Pd8Sn3Pb [Pm, no. 6] | WC | electronic DOS in a window of about ±0.4 eV centered on the Fermi energy: 0.369 states/eV per atom